formula; symmetry; theory; remark; highest optical phonon frequency at Γ [cm⁻¹]
ordered InBr2I0.5Cl0.5; Cm; HSE06+D3; without LO-TO splitting; 239
Mg2Ta2O7; C2/m; PBEsol; without LO-TO splitting; 942
CdZn5S4Se2; P3m1; r²SCAN; without LO-TO splitting; 340
Ba4BiTaO8; Cmmm; r²SCAN; without LO-TO splitting; 792